Compound & System & Method & Remark & Result \\
\hline
bare monoclinic HfO2(-111) & N atom (in C8H24N4Ta; bonded to 2 C and Ta; N-C 1.45 to 1.46 Å, N-Ta 2.02 Å) of the adsorbed product of the step Ta(NMe2)5 → Ta(NMe2)4* + NMe2*, coverage 0.76 per nm² & PBEsol ΔSCF on r2SCAN+rVV10 geometries & not checked against measurements; the product may have lower forms & core-level N 1s binding-energy shift (relative to N bonded to 2 C and Ta in gaseous Ta(NMe2)5, a mean over 5 such atoms) 0.40 eV \\
amorphous SiO2 with 4.1 OH groups/nm² & N atom (in a molecule with no bond to the surface; bonded to 2 H and C; accepting an H bond from O, donating 2 H bonds to O) of intact adsorbed tBuNH2, coverage = 0.69/nm2 & PBEsol ΔSCF on r2SCAN+rVV10 geometries & not checked against measurements; one small patch, and a learned potential made the glass; the surface is metastable, as it has a lower form; at best metastable, as a reacted form is lower & core-level N 1s binding-energy shift (relative to N bonded to 2 H and C in gaseous tBuNH2) 0.22 eV \\
SiO2/GaN system (polar GaN orientations) & N atom (bonded to 1 Si at 1.89 Å and 3 Ga at 1.95 to 2.00 Å; bonded to the added Si; 1.3 Å into the GaN from the interface at the Ga face (0001) of GaN) at a Ga dangling bond (backed by three N) with Si in place of the Ga (charge 0; 0.6 Å into the GaN from the interface at the Ga face (0001) of GaN) in a stack & HSE06 ΔSCF & atoms' shifts narrowly missed their lab check; one small model of the interface & core-level N 1s binding-energy shift (relative to the same atom without the defect) 0.11 eV \\
Ge(100)-(2×1):H,OH with one of each on every dimer and all OH along the same edge of the row & N atom (in C8H25HfN4; bonded to H, 2 C and Hf) of reacted Hf(NMe2)4 (turned into C8H26HfN4O (with H2O from the slab, on Ge and O)), coverage = 0.78/nm2 & PBEsol ΔSCF on r2SCAN+rVV10 geometries & not checked against measurements; other products may be lower & core-level N 1s binding-energy shift (relative to N bonded to 2 C and Hf in gaseous Hf(NMe2)4) 1.51 eV \\
clean Ru(0001) surface & N atom (in C2H6N; bonded to 2 C, and to 2 Ru of the surface) of reacted Ta(NMe2)5 (split into C8H24N4Ta (on Ru) and C2H6N (on Ru)), coverage = 0.99/nm2 & PBEsol ΔSCF on r2SCAN+rVV10 geometries & not checked against measurements; other products may be lower & core-level N 1s binding-energy shift (relative to N bonded to 2 C and Ta in gaseous Ta(NMe2)5, a mean over 5 such atoms, after adding the adsorbate-free surface's work function) 0.88 eV \\
Si(100)-(2×1) with the dangling bond of every dimer atom saturated by one H & N atom (in C9H17HfN2; bonded to 2 C and Hf; one of 2 alike) of the adsorbed product of the step Si-H* + HfCp(NMe2)3 → Si-Hf(C5H5)(NMe2)2* + HNMe2, coverage = 0.85/nm2 & PBEsol ΔSCF on r2SCAN+rVV10 geometries & not checked against measurements; the product may have lower forms & core-level N 1s binding-energy shift (relative to N bonded to 2 C and Hf in gaseous HfCp(NMe2)3, a mean over 3 such atoms) -0.15 eV \\
SiO2 on the polar faces of Al0.25Ga0.75N & N atom (bonded to 1 Al at 1.93 Å, 1 Si at 1.97 Å and 3 Ga at 1.97 to 2.31 Å; bonded to the added Si; 3.6 Å into the Al0.25Ga0.75N from the interface at the metal face (0001) of Al0.25Ga0.75N) at a Ga dangling bond (backed by three N) with Si in place of the Ga (charge +2; 1.6 Å into the Al0.25Ga0.75N from the interface at the metal face (0001) of Al0.25Ga0.75N) in a stack & HSE06 ΔSCF & atoms' shifts narrowly missed their lab check; one small model of the interface & core-level N 1s binding-energy shift (relative to the mean line inside the Al0.25Ga0.75N without the defect) 1.51 eV \\
bare AlN(10-10) surface & N atom (bonded to 2 C and Hf, and to Al of the surface; one of 2 alike) of adsorbed HfCp(NMe2)3 (with a ligand detached from its metal), coverage = 0.59/nm2 & PBEsol ΔSCF on r2SCAN+rVV10 geometries & its lab check passed, but had no case like this; partly dissociated, with a bond stretched by over 18%; at best metastable, as a reacted form is lower & core-level N 1s binding-energy shift (relative to the substrate's own line) 2.54 eV \\